| compound | space group | case | functional | remark | result |
|---|---|---|---|---|---|
| amorphous SiO<sub>2</sub> (1.4 free OH per nm²) | - | ligand transfer O* + POCl3 → O-POCl2* + Cl*, which hands Cl to a top Si atom (originally bonded to 4 O), 1.45 nm² supercell | ωB97M-V//r²SCAN+rVV10 with a CCSD(T) cluster correction | not checked against measurements; a lower path may exist; one patch of a glass that a learned potential made; the site is in a strained three-membered ring; the surface is metastable, as it has a lower form | forward activation barrier starting from the adsorbed reactant 2.58 eV; apparent activation barrier relative to the separated reactants 1.67 eV; barrier height for the reverse reaction 3.74 eV; effective activation energy E<sub>a</sub>,eff (largest uphill climb from any state to a later one) 2.58 eV |
| corundum (alumina) | - | germanium–magnesium defect pair (Ge<sub>Al</sub>–Mg<sub>Al</sub>), charge +1, spin 1/2, about C1 symmetry, nucleus: Ge with 6 O at 1.86 to 1.95 Å, part of the defect, 4.0 Å from the atom with the most spin | r²SCAN on HSE06 geometries | HSE06, which gave the structure, may spread the hole too far | germanium-73 quadrupole coupling constant (QCC) -5.31 MHz; spin density integrated over the atom's Voronoi cell 0.000 electrons |
| first transition state in the aqueous cleavage of the Si-O bond of Si(OH)2-O in the ring Si(OH)2O(SiH2O)4 (a cluster model of SiO2) by H2F3⁻ | - | 3 further explicit waters, etchant at 1 mol/L, associative path; at this point: Si-F forms and H transfer | B3LYP-D4/C-PCM | - | r(Si–O_leaving) 1.659 Å; imaginary-mode frequency ν<sub>i</sub> (magnitude) 130 1/cm; bond-forming Si–F distance 2.277 Å; angle of the bond being formed to the leaving-group bond 176 deg |
| HNMe2 adsorbed on AlN(0001), with OH on three in four of the top Al atoms and H2O on the rest | - | coverage 1.00 per nm², intact | r²SCAN+rVV10 | the slab has an unscreened polarization field; the surface is metastable, as it has a lower form; at best metastable, as a reacted form is lower in r2SCAN+rVV10 | q<sub>ads</sub> (Bader, net) 0.06 e; adsorbate-induced shift of the vacuum level -0.31 eV |
| ordered AlSb<sub>0.5</sub>As<sub>0.5</sub> | P-4m2, tetragonal | arsenic-site fluorine (F<sub>As</sub>), ordered structure, atoms exchanged with the bulk elements | rev-vdW-DF2 with HSE06 band edges | not checked against measurements | defect formation energy E^f for a mid-gap Fermi level -1.81 eV; lowest-formation-energy charge state at midgap 0.00 e |
| platinum dialuminide | Fm-3m, cubic | fluorite structure, uniaxial tension along [221], all other stress components relaxed | RPBE | past the first instability in r2SCAN | true tensile stress σ at ε = 12.5% 11.5 GPa; true tensile stress σ at ε = 15% 12.7 GPa; true tensile stress σ at ε = 17.5% 13.4 GPa; true tensile stress σ at ε = 20% 13.9 GPa; true tensile stress σ at ε = 22.5% 15.1 GPa; true tensile stress σ at ε = 25% 16.1 GPa |
| bare (111)-oriented iridium surface | - | ordered monolayer of the thiol C12H23F3S (R-SH → RS* + ½ H2, R = 12,12,12-trifluorododecyl), molecular coverage 4.49 nm⁻², 2 per periodic cell | r²SCAN+rVV10 on rev-vdW-DF2 geometries | not checked against measurements | work function of the bare surface 5.64 eV |
| cubic Sc2O3 | Ia-3 | Pt on Sc's site, on the 24d site with 6 O neighbours at a mean 2.12 Å | r2SCAN | this charge state isn't settled | d<sub>min</sub>(Pt–O), q = +3 1.93 Å; Δr(Pt) from the lattice site, q = +3 0.02 Å |
| layered hexagonal (held flat) Al0.67Sc0.33N with Ti on 8.33% of the cation sites and C on 8.33% of the anion sites | - | stress-free, one quasi-random Al28Sc16Ti4C4N44 cell | LDA | the same calculation in HSE06 missed its lab check | theoretical band-gap energy (counting any defect levels) 0.6 eV |
| N substituting for O near the a-HfO<sub>2</sub>/a-InGa<sub>3</sub>Zn<sub>2</sub>O<sub>8</sub> interface | - | site with 2 Ga and 1 In neighbors in amorphous InGa<sub>3</sub>Zn<sub>2</sub>O<sub>8</sub>, 2.3 Å away from interface 1 | HSE06 | one site in one model; its depth differs with its charge; this method missed its lab check | isotropic N-14 hyperfine coupling constant of the atom with the largest spin density, charge state +4 42.9 MHz |
| Ru(CH<sub>3</sub>C(CH)C(CH<sub>2</sub>)CH<sub>3</sub>)(CO)<sub>3</sub>* → Ru(CO)<sub>3</sub>* + CH<sub>3</sub>C(CH)C(CH<sub>2</sub>)CH<sub>3</sub>* on the Al/Ru-terminated RuAl(110) surface | - | - | RPBE//rev-vdW-DF2 | the barrier may be far too high, as the path may not begin at the reactant's lowest pose | forward activation barrier from the adsorbed reactant 0.74 eV |
| amorphous In-Ga-Zn-O (In:Ga:Zn = 4:1:1) | - | Ga atom (neighbours O at 1.91, 1.94, 2.01 and 2.08 Å; H at 1.55 Å; nearest metal In at 3.04 Å; 1.55 Å from the defect) at interstitial H (charge -1; as H on metal; nearest metals Ga at 1.6 Å, In at 2.8 Å, In at 3.1 Å, In at 3.3 Å and Ga at 3.3 Å) | r2SCAN | such values missed their lab check; a learned potential made the glass; usually not the lowest form at this charge | ⁷¹Ga QCC (C_Q) -36.9 MHz; quadrupole asymmetry parameter η 0.41 |
| reaction TiCl<sub>4</sub>* + SiCl<sub>3</sub>* → TiCl<sub>3</sub>* + SiCl<sub>4</sub>* on Si/Ti-terminated C54-TiSi<sub>2</sub>(131) (axes a < b < c) | - | - | rev-vdW-DF2 | further bonds break past the saddle | breaking Ti-Cl bond distance at the TS 3.59 Å; length of the forming Cl-Si bond in the transition state 2.53 Å; absolute value of the transition-state imaginary frequency, frozen slab 33 1/cm; transition-state net Bader charge of the adsorbate -1.14 e; zero-point energy contribution to the forward activation barrier 0.00 eV |
| Si dangling bond (backed by three O) with Sb in place of the Si near the interface of SiO2 on Si0.75Ge0.25(110) strained to Si | - | 4.3 Å deep in a-SiO<sub>2</sub>, measured from interface 2 | HISS | one site in one model; not checked against measurements | passivation reaction energy (negative if exothermic) exchanging atoms with rhombohedral Sb and Si (Fermi level at mid-gap of Si0.75Ge0.25) 2.05 eV |
| bare (111)-oriented platinum surface | - | C atom (in C2H5; bonded to 2 H and C, and to Pt of the surface) of the adsorbed product of the step ZnEt2 → ZnEt* + Et*, surface concentration Γ = 0.94 nm⁻² | PBEsol ΔSCF on r²SCAN+rVV10 geometries | its lab check passed, but had no case like this; the program warned about the relaxation's electronic state; the product may have lower forms | E<sub>B</sub>(C 1s) (E<sub>F</sub> = 0, calibrated to one experimental line) 283.23 eV |
| amorphous oxide of In and Zn in the atomic ratio 2:1 | - | O atom (bonded to 2 In and 1 Zn; to 3 In and 1 Zn without the defect; 3.45 Å from the defect) at an O vacancy holding two H (charge +2; as one H on metal and a hydroxyl; the missing O was bonded to 4 In; nearest metals In at 1.9 Å, In at 2.4 Å, In at 2.5 Å, In at 2.9 Å and Zn at 3.5 Å) | LAK on r²SCAN geometries | such values missed their lab check; a learned potential made the glass | ¹⁷O NMR quadrupolar coupling parameter C_Q 3.25 MHz |